When the (001) surface of RuO2 (space group P42/mnm) (4.6 Å film) is calculated with DFT (PBEsol), the density of electronic states g(E) within roughly 0.2 eV on either side of the Fermi level is 0.673 states/eV per atom.